Computed values

Compound  Symmetry  Theory  ω_max(Γ) without LO-TO splitting [cm-1]
CaPd2In  P6_3/mmc, #194  r2SCAN meta-GGA  208